Simulation summary

[DFT-PBE] LaYAl2O6 (R32), +1% biaxial strain in the (0001) plane, other dimensions held: mean distance to the nearest neighbour = 2.017 Å, shortest distance from Y to its first shell of neighbours = 2.302 Å, longest distance from Y to its first shell of neighbours = 2.302 Å
[DFT-PBEsol] TiTaNbRu3 (Pmm2), -2.25% biaxial strain in the (001) plane, other dimensions held: mean distance to the nearest neighbour = 2.615 Å, shortest distance from Ta to its first shell of neighbours = 2.606 Å, longest distance from Ta to its first shell of neighbours = 3.266 Å
[DFT-PBEsol] Sc2InGaO6 (R3), +1.5% shear strain between [0001] and [11-20]: mean distance to the nearest neighbour = 2.013 Å, shortest distance from O to its first shell of neighbours = 1.954 Å, longest distance from O to its first shell of neighbours = 2.270 Å
[DFT-PBE] S5SeTiW2, 2D form: mean distance to the nearest neighbour = 2.424 Å, height between the outermost atoms = 3.316 Å, lattice constant a = 3.247 Å, lattice constant b = 17.01 Å, mean distance from the Ti site to its 6 nearest neighbours = 2.476 Å
[DFT-r2SCAN] Ti2C (Fd-3m), +3% biaxial strain in the (001) plane, other dimensions held: mean distance to the nearest neighbour = 2.117 Å, shortest distance from C to its first shell of neighbours = 2.117 Å, longest distance from C to its first shell of neighbours = 2.139 Å
[DFT-PBE] cubic Co2RuSi (No. 225), on the lattice of Co2FeSi: mean distance to the nearest neighbour = 2.435 Å, mean distance from the Ru site to its 8 nearest neighbours = 2.435 Å
[DFT-PBE] half-Heusler ScNiBi (F-43m), -2.4% biaxial strain in the (001) plane, other dimensions held: mean distance to the nearest neighbour = 2.663 Å, shortest distance from Bi to its first shell of neighbours = 2.663 Å, longest distance from Bi to its first shell of neighbours = 2.663 Å
[DFT-r2SCAN] rhombohedral S3Sn4Te (No. 166), on the lattice of Ge4S3Te: mean distance to the nearest neighbour = 2.746 Å, mean distance from the Sn site to its 6 nearest neighbours = 2.775 Å
[DFT (LDA)] Sc3AlN4 (Cmmm), +2% uniaxial strain along [001], other dimensions held: mean distance to the nearest neighbour = 2.164 Å, shortest distance from Sc to its first shell of neighbours = 2.185 Å, longest distance from Sc to its first shell of neighbours = 2.243 Å
[DFT-PBEsol] hexagonal FeMnSi (No. 194), on the lattice of MnFeGe: mean distance to the nearest neighbour = 2.389 Å, mean distance from the Si site to its 11 nearest neighbours = 2.536 Å
[DFT-r2SCAN] Ta3Nb5 (Pmmm), on the lattice of Ta3Mo5: mean distance to the nearest neighbour = 2.762 Å, mean distance from the Nb site to its 8 nearest neighbours = 2.774 Å
[rev-vdW-DF2] monoclinic GePbSSe (No. 6), +2.4% biaxial strain in the (001) plane, other dimensions held: mean distance to the nearest neighbour = 2.646 Å, shortest distance from Se to its first shell of neighbours = 2.603 Å, longest distance from Se to its first shell of neighbours = 3.257 Å
[DFT-PBE] tetragonal AlInN2 (No. 123), on the lattice of ScInN2: mean distance to the nearest neighbour = 2.302 Å, mean distance from the Al site to its 6 nearest neighbours = 2.311 Å
[DFT-PBE] tetragonal O8Si2VY (No. 119), on the lattice of InSi2VO8: mean distance to the nearest neighbour = 1.703 Å, mean distance from the Y site to its 8 nearest neighbours = 2.248 Å
[rev-vdW-DF2] trigonal C4Ge2Pb3Si3 (No. 156), on the lattice of Sn3Si3C4Ge2: mean distance to the nearest neighbour = 2.129 Å, mean distance from the Pb site to its first shell of neighbours = 2.205 Å
[DFT-PBE] Ba2SnTiO6 (P4/mmm), +1.5% shear strain between [100] and [001]: mean distance to the nearest neighbour = 2.195 Å, shortest distance from O to its first shell of neighbours = 1.995 Å, longest distance from O to its first shell of neighbours = 2.109 Å